- B8 BeSe: GFN1-xTB (tight binding) energy relative to zinc blende 777.3 meV per atom
- NaCl-type GaP: DFT (LDA) (remark: doubtful: it includes the strain energy of another functional's geometry) energy relative to zinc blende 349.4 meV per atom
- hexagonal CdS: PET-OMAD-S (machine-learned potential) energy relative to zinc blende -1.22 meV per atom
- ZnO (P42/mnm, no. 136): revPBE (remark: doubtful: it includes the strain energy of another functional's geometry) energy relative to zinc blende 10.08 meV per atom
- wurtzite SiC, wurtzite input cell: DFT-r2SCAN (remark: doubtful: it includes the strain energy of another functional's geometry) energy relative to zinc blende 3.77 meV per atom
- AlN (P-6m2, no. 187): MACE-MPA-0 (machine-learned potential) energy relative to zinc blende 740.0 meV per atom
- rock-salt MgSe (Fm-3m, no. 225): DFT (LDA) (remark: doubtful: it includes the strain energy of another functional's geometry) energy relative to zinc blende -57.14 meV per atom
- wurtzite ZnTe (P63mc, no. 186): Stillinger-Weber (force field) energy relative to zinc blende 0.00 meV per atom
- AlSb (P63/mmc, no. 194): rSCAN (remark: doubtful: it includes the strain energy of another functional's geometry) energy relative to zinc blende 294.0 meV per atom
- ZnSe (P63/mmc): DFT (LDA) (remark: doubtful: it includes the strain energy of another functional's geometry) energy relative to zinc blende 277.6 meV per atom